BaAu2Sn2 (space group I4/mmm), +3% shear strain between [110] and [001] by HSE06 (remark: without LO-TO splitting) -> highest Γ-point phonon frequency 135 cm-1
Al$_{6}$As$_{5}$Sb (space group P-4m2, No. 115), external pressure of 2 GPa by r2SCAN (remark: without LO-TO splitting) -> highest Γ-point phonon frequency 396 cm-1
MgGa$_{2}$SiSb$_{4}$ (space group I-42m, No. 121) by PBEsol (remark: without LO-TO splitting) -> highest Γ-point phonon frequency 329 cm-1
InGa$_{2}$P$_{2}$Sb (space group Cm, No. 8) by PBEsol (remark: without LO-TO splitting) -> highest Γ-point phonon frequency 358 cm-1
YSc$_{2}$InN$_{4}$ (space group Pmm2, No. 25) by PBEsol (remark: without LO-TO splitting) -> highest Γ-point phonon frequency 594 cm-1
NbF4 (space group I4/mmm), -1% uniaxial strain along [100] by r²SCAN+rVV10 (remark: without LO-TO splitting) -> highest Γ-point phonon frequency 619 cm-1
AuAlS2 (space group R-3m) by rev-vdW-DF2 (remark: without LO-TO splitting) -> highest Γ-point phonon frequency 462 cm-1
SrNbNO$_{2}$ (space group I4cm, No. 108), uniaxially strained by -0.5% along [110] by r2SCAN (remark: without LO-TO splitting) -> highest Γ-point phonon frequency 926 cm-1
FeCoS$_{2}$ (space group P-4m2, No. 115) by r²SCAN+rVV10 (remark: without LO-TO splitting) -> highest Γ-point phonon frequency 417 cm-1
WReS$_{4}$ (space group P-6m2, No. 187) by r²SCAN+D3(BJ) (remark: without LO-TO splitting) -> highest Γ-point phonon frequency 432 cm-1
CsCaP (space group P-62m) by PET-MAD-S 1.6+D3(BJ) (machine-learned potential) (remark: without LO-TO splitting) -> highest Γ-point phonon frequency 274 cm-1
Fe$_{4}$BiAs (space group Imma, No. 74) by PET-OMat-S (machine-learned potential) (remark: without LO-TO splitting) -> highest Γ-point phonon frequency 258 cm-1